Task: estimate the r2SCAN meta-GGA result for TiSnSi₂O₈ (space group Pmmn).
Answer: hole mass (harmonic mean over directions) 1.621 m_e

Q: What does rigid-ion Morse (force field) give for ordered Sn₀.₂₅Ge₀.₇₅O₂ (space group P2) (-1% uniaxial strain along [001])?
A: The energy relative to the unstrained cell is 1.127 meV/atom and the uniaxial stress, positive in tension is -3.660 GPa.